DFT results

Ba2SiSe2S3 (Cm) by r²SCAN50 (remark: doubtful: it includes the strain energy of another functional's geometry) -> energy of mixing from Ba2SiSe5 and Ba2SiS5 in the Cm structure -19.54 meV/atom